SiH2I adsorbed on Co/Si-terminated CoSi(100) precovered with 1.9 (EtCp) per nm², 1.56 nm² cell by rev-vdW-DF2 -> shortest bond from adsorbate Si to surface Co 2.21 Å, shortest bond from adsorbate Si to surface Si 2.66 Å, shortest bond from adsorbate H to surface Co 1.57 Å, shortest bond from adsorbate I to surface Co 2.64 Å, longest Si-H bond length within the adsorbate 1.75 Å, Si-I bond length within the adsorbate 2.81 Å
SiFI adsorbed on the Co/Si-terminated CoSi2(110) surface by rev-vdW-DF2 -> shortest bond from adsorbate Si to surface Co 2.18 Å, shortest bond from adsorbate Si to surface Si 2.42 Å, shortest bond from adsorbate I to surface Co 2.68 Å, F-Si bond length within the adsorbate 1.61 Å, Si-I bond length within the adsorbate 2.64 Å